[DFT (r2SCAN)] Al12Mo [Im-3]: lattice constant a = 7.535 Å; vs experiment: a = 7.575 Å (body-centred cubic)